First-principles data

Q: What does LAK give for ScTaAu8 (P4/m, tetragonal)?
A: The formation energy per atom is -0.21 eV atom⁻¹.

Q: What does DFT (PBEsol) give for MgCd3Te4 (Amm2)?
A: The formation energy per atom is -0.49 eV atom⁻¹.

Q: What does r2SCAN meta-GGA give for ZrTi7N4 (Imm2, orthorhombic)?
A: The formation energy per atom is -1.43 eV atom⁻¹.

Q: What does HSE06 hybrid DFT give for InAuCu2Sn8 (I4/mmm, tetragonal)?
A: The formation energy per atom is 0.08 eV atom⁻¹.

Q: What does LAK give for Pb2SnSSe2 (I4mm, tetragonal) (remark: doubtful: it includes the strain energy of another functional's geometry)?
A: The formation energy per atom is -0.59 eV atom⁻¹.

Task: estimate the HSE06 hybrid DFT result for MgTiAu2 (P63/mmc, hexagonal) (remark: doubtful: it includes the strain energy of another functional's geometry).
Answer: formation energy per atom -0.36 eV atom⁻¹

Task: estimate the DFT-LDA result for Rb2InGaH4 (Amm2, orthorhombic).
Answer: formation energy per atom -0.27 eV atom⁻¹

Task: estimate the DFT (PBEsol) result for Mg3Y3PdSi2 (P-62m, hexagonal).
Answer: formation energy per atom -0.71 eV atom⁻¹

Q: What does DFT (PBEsol) give for Sr2Pd2Au2SiGe3 (C2)?
A: The formation energy per atom is -0.64 eV atom⁻¹.

Q: What does MACE-MPA-0 (machine-learned potential) give for C15 TiCr2?
A: The formation energy per atom is -0.11 eV atom⁻¹.

Task: estimate the MACE-MPA-0 (machine-learned potential) result for CrReNi8 (P4/m, tetragonal).
Answer: formation energy per atom -0.01 eV atom⁻¹

Q: What does DFT-LDA give for MgIr2In (P4/mmm, tetragonal)?
A: The formation energy per atom is -0.26 eV atom⁻¹.